| Formula | Symmetry | Method | Remark | ΔEf [eV per atom] |
|---|---|---|---|---|
| La3BiSe3 | C2/m | HSE06 | - | -1.92 |
| Mg2ScPd | F-43m | AM05+SOC | - | -0.37 |
| Zn2Ga2Sn | P-3m1 | r2SCAN | - | 0.14 |
| CuInSn | F-43m | HSE06 | doubtful: it includes the strain energy of another functional's geometry | -0.02 |
| LiSrZnF6 | P312 | mBEEF | - | -2.92 |
| La2Pt4ZnAg3 | C222 | PET-MAD-S 1.6 (machine-learned potential) | - | -0.68 |
| Hf6Nb2CrIn3 | Cmmm | r2SCAN | - | -0.12 |
| ScPS4 | P-1 | HSE06+D3(BJ) | - | -1.21 |
| RbTaSe2 | P-6m2 | SCAN+rVV10 | - | -0.97 |
| CsRb2TeF | P4/mmm | PBEsol+D3 | - | -1.91 |
| SrAu2GaSn | I-4m2 | r²SCAN+SOC | - | -0.58 |
| Sc3Pt2Zn | P4/mmm | vdW-DF-C09 | - | -1.03 |
| Ta3W5 | Pmm2 | AM05 | - | 0.05 |
| Li2LaAlTe4 | P2/m | r2SCAN | - | -1.08 |
| Ta6VCr2Co3 | Immm | AM05 | doubtful: it includes the strain energy of another functional's geometry | -0.07 |
| Rb3AuBr2 | I4/mmm | r2SCAN | - | -1.47 |